crystal & system & theory & remark & O 1s XPS binding energy shift (initial-state approximation) referenced to the mean of all O sites in the defect-free film [eV] & ΔEB(O 1s, initial state) with respect to the same site in the defect-free cell [eV] \\
\hline
indium gallium oxide (amorphous, 1 In per 2 Ga) & O atom (bonded to 2 Ga; to 1 In and 2 Ga without the defect; 3.69 Å from the defect) at an O vacancy holding one H (charge +1; as H on metal; the missing O was bonded to 2 In and 1 Ga; nearest metals Ga at 1.9 Å, In at 2.7 Å, Ga at 3.0 Å, Ga at 3.2 Å and In at 3.2 Å) & r2SCAN & not checked against measurements; a learned potential made the glass; without the cell's charged background, about 0.2 eV higher per unit of positive charge; with the core hole its sign may differ & -0.08 & -0.40 \\
amorphous In2O3 & O atom (bonded to 3 In; 3.31 Å from the defect) at interstitial H (charge -1; as a hydroxyl; nearest metals In at 2.5 Å, In at 2.6 Å, In at 2.7 Å, In at 2.9 Å and In at 3.0 Å) & r2SCAN & not checked against measurements; a learned potential made the glass; it may ionize in a larger cell; metals trap two of the electrons, and in HSE06 such forms are almost never as stable as charge +1; without the cell's charged background, about 0.2 eV higher per unit of positive charge; with the core hole its sign may differ & -0.59 & -0.52 \\
non-crystalline InGaZnO4 formed by cooling at 3 kelvin per picosecond & O atom (bonded to 3 In and 1 Ga; 2.72 Å from the defect) at an O vacancy with one H 3.7 Å away (charge -1; as H on metal; the missing O was bonded to 1 In, 1 Ga and 2 Zn; the metals nearest to the vacant site are Ga at 1.2 Å, Ga at 1.7 Å, Ga at 2.8 Å, Zn at 3.0 Å and In at 3.3 Å) & r2SCAN & not checked against measurements; a learned potential made the glass; it may ionize in a larger cell; metals trap two of the electrons, and in HSE06 such forms are almost never as stable as charge +1; without the cell's charged background, about 0.2 eV higher per unit of positive charge; with the core hole its sign may differ & 0.31 & 0.10 \\
amorphous In-Ga-Zn oxide (In:Ga:Zn = 1:4:1) & O atom (bonded to 2 In and 1 Ga; 2.93 Å from the defect) at an O vacancy (charge 0; the missing O was bonded to 2 Ga and 1 Zn; nearest metals Ga at 1.6 Å, Zn at 1.7 Å, Ga at 2.2 Å, Ga at 2.6 Å and In at 3.3 Å) & r2SCAN & not checked against measurements; a learned potential made the glass; with the core hole its sign may differ & 0.36 & 0.23 \\
In-Ga-Zn oxide (amorphous, 1:3:6 metal atomic ratio) & O atom (bonded to 1 In and 3 Zn; 2.57 Å from the defect) at an O vacancy holding one H (charge -1; as H on metal; the missing O was bonded to 1 In, 1 Ga and 2 Zn; nearest metals Zn at 1.5 Å, Ga at 1.7 Å, Zn at 2.0 Å, In at 2.6 Å and Ga at 3.5 Å) & r2SCAN & not checked against measurements; a learned potential made the glass; metals trap two of the electrons, and in HSE06 such forms are almost never as stable as charge +1; without the cell's charged background, about 0.2 eV higher per unit of positive charge; with the core hole its sign may differ & -0.04 & -0.51 \\
indium gallium oxide (amorphous, 2 In per 1 Ga) & O atom (bonded to 2 In and 2 Ga; 3.74 Å from the defect) at an O vacancy holding one H (charge -1; as H on metal; the missing O was bonded to 1 In and 2 Ga; nearest metals Ga at 1.8 Å, Ga at 2.0 Å, In at 2.4 Å, Ga at 2.8 Å and In at 3.1 Å) & r2SCAN & not checked against measurements; a learned potential made the glass; it may ionize in a larger cell; metals trap two of the electrons, and in HSE06 such forms are almost never as stable as charge +1; without the cell's charged background, about 0.2 eV higher per unit of positive charge; with the core hole its sign may differ & -0.13 & -0.27 \\
In-Ga-Zn oxide (amorphous, 10:1:1 metal atomic ratio) & O atom (bonded to 3 In; 3.26 Å from the defect) at an O vacancy holding one H (charge +1; as H on metal; the missing O was bonded to 4 In; nearest metals In at 2.1 Å, In at 2.1 Å, In at 2.5 Å, In at 2.9 Å and Zn at 3.7 Å) & r2SCAN & not checked against measurements; a learned potential made the glass; without the cell's charged background, about 0.2 eV higher per unit of positive charge; with the core hole its sign may differ & -0.10 & 0.07 \\
amorphous In-Ga oxide (In:Ga = 1:1) & O atom (bonded to 2 In and 1 Ga; 3.53 Å from the defect) at interstitial H (charge -1; as a hydroxyl; nearest metals In at 2.5 Å, In at 2.5 Å, In at 2.6 Å, In at 2.8 Å and Ga at 3.0 Å) & r2SCAN & not checked against measurements; a learned potential made the glass; metals trap two of the electrons, and in HSE06 such forms are almost never as stable as charge +1; includes a lasting rearrangement of the glass; without the cell's charged background, about 0.2 eV higher per unit of positive charge; with the core hole its sign may differ & 0.22 & 0.01 \\
amorphous In-Ga-Zn oxide (In:Ga:Zn = 3:2:1) & O atom (bonded to 3 In and 1 Ga; 3.52 Å from the defect) at an O vacancy (charge 0; the missing O was bonded to 3 In; nearest metals In at 1.9 Å, In at 1.9 Å, In at 2.5 Å, In at 3.0 Å and Ga at 3.4 Å) & r2SCAN & not checked against measurements; a learned potential made the glass; with the core hole its sign may differ & 0.01 & -0.09 \\
indium zinc oxide (amorphous, 1 In per 2 Zn) & O atom (bonded to 2 In and 3 Zn; 3.96 Å from the defect) at an O vacancy (charge 0; the missing O was bonded to 2 In and 1 Zn; nearest metals Zn at 1.6 Å, In at 1.7 Å, In at 1.8 Å, In at 3.3 Å and Zn at 3.6 Å) & r2SCAN & not checked against measurements; a learned potential made the glass; with the core hole its sign may differ & -0.10 & 0.01 \\
In-Ga-Zn oxide (amorphous, 1:2:1 metal atomic ratio) & O atom (bonded to 1 In, 1 Ga and 1 Zn; to 1 In, 1 Ga and 2 Zn without the defect; 3.92 Å from the defect) at interstitial H (charge -1; as a hydroxyl; nearest metals Zn at 2.3 Å, Zn at 2.4 Å, Ga at 2.6 Å, Zn at 2.8 Å and Ga at 3.1 Å) & r2SCAN & not checked against measurements; a learned potential made the glass; metals trap two of the electrons, and in HSE06 such forms are almost never as stable as charge +1; without the cell's charged background, about 0.2 eV higher per unit of positive charge; with the core hole its sign may differ & -0.13 & -0.25 \\
indium zinc oxide (amorphous, 5 In per 1 Zn) & O atom (bonded to 4 In and 1 Zn; 3.47 Å from the defect) at an O vacancy with one H 3.7 Å away (charge -1; as H on metal; the missing O was bonded to 3 In; the metals nearest to the vacant site are In at 1.9 Å, In at 2.0 Å, In at 2.4 Å, In at 2.7 Å and Zn at 4.0 Å) & r2SCAN & not checked against measurements; a learned potential made the glass; the structure isn't a minimum in HSE06; it may ionize in a larger cell; metals trap two of the electrons, and in HSE06 such forms are almost never as stable as charge +1; without the cell's charged background, about 0.2 eV higher per unit of positive charge; with the core hole its sign may differ & -0.34 & 0.02 \\